Crystal, Symmetry, System, Method, Remark, Surface energy [J/m²]
Mg5VO6, C2/m, (131) surface, r²SCAN+U, -, 1.14
MgPbO3(10-10) surface, R3c, -, r2SCAN, -, 1.40
Al13Mn2(101) surface, P-1, -, r2SCAN, -, 1.11
Fe4Ta4Si7(110) surface, I4/mmm, -, r2SCAN, -, 2.22
double perovskite MgLa2GeO6(11-20) surface, -, -, r2SCAN, -, 1.23
Zn2SnS4, I-42m, (101) surface, r2SCAN, -, 0.38
NbSr2O4(001) surface, I4/mmm, -, r2SCAN, -, 0.87
maldonite (BiAu2), -, (110) facet, r2SCAN, -, 0.70
Ga3YN4(31-3) surface, Cm, -, r2SCAN, -, 1.17
SrZnC2O6(10-14) surface, R-3, -, r²SCAN+rVV10, -, 0.56
ordered Hg0.5Zn0.5S(01-15) surface, R3m, -, r2SCAN, may be polar, 0.43
Lu2FeAl3, R-3m, (11-23) surface, r2SCAN, -, 1.52
Ti6GeN(13-41) surface, R-3m, -, r2SCAN, -, 2.36
C15H8O2NF3(111) surface, Cc, -, r²SCAN+rVV10, -, 0.13
TiMnPt2, I4/mmm, (213) surface, r2SCAN, -, 2.00
Ti2NbSi, Cmcm, (010) surface, r2SCAN, -, 2.24